First-principles data

InGaZnO$_4$(11$\bar{2}$0) (R3m) grown on LiF(100) (Fm$\bar{3}$m) by r2SCAN+rVV10 with HSE06 band edges → valence band offset ΔE$_v$ (positive if lower in the substrate) 2.49 eV, conduction band offset ΔE$_c$ (positive if lower in the substrate) -6.38 eV
Fm-3m BaS(100) on Fm-3m RbI(100) by r2SCAN+rVV10 with HSE06 band edges → valence band offset ΔE$_v$ (positive if lower in the substrate) 0.638 eV, conduction band offset ΔE$_c$ (positive if lower in the substrate) -0.902 eV